Calculated properties

MACE-MPA-0+D3(BJ) (machine-learned potential) gives monoclinic Zr3GeO8 (C2/m) a G_VRH of 86.76 GPa, a Young's modulus (Voigt–Reuss–Hill average) of 225.5 GPa, a Poisson's ratio (Voigt–Reuss–Hill average) of 0.300, a polycrystalline longitudinal sound velocity of 7.503 km/s, an isotropic aggregate V_S of 4.012 km/s and an elastic-constant Debye temperature T_D of 579.9 K.